a-SiO2 (4.1 OH/nm²), reaction O-H* + Ru(EtCp)2 → O-Ru(EtCp)* + EtCpH (Ru(EtCp)2 = bis(ethylcyclopentadienyl)ruthenium) at a full inhibitor layer of pivalic acid (bound by tBuCOOH + OH* → C5H9O2* + H2O; 2.8 per nm²), less one molecule per cell,, lateral cell area 1.45 nm², under 10 Pa of gas | transition-state theory on optB88-vdW//r2SCAN+rVV10 (remark: not checked against measurements; one patch of a glass that a learned potential made; the separated products may be too high; the slab has a lower form; with estimated vibrations) | log10 of the rate constant of desorption of the gaseous product in s⁻¹ (250 °C) 6.4
bare amorphous HfO2, reaction [C4H9S]* + Ru(tmm)(CO)3 → [C4H9S]Ru(tmm)(CO)2* + CO (Ru(tmm)(CO)3 = tricarbonyl(trimethylenemethane)ruthenium) at a full inhibitor layer of butanethiol (bound by BuSH → C4H9S* + H*; 0.8 per nm²), 1.19 nm² cell, gas at 10 Pa | transition-state theory on HSE06-D3(BJ)//r2SCAN+rVV10 (remark: not checked against measurements; one patch of a glass that a learned potential made; with estimated vibrations) | log10 of the rate constant of desorption of the gaseous product in s⁻¹ (250 °C) 12.9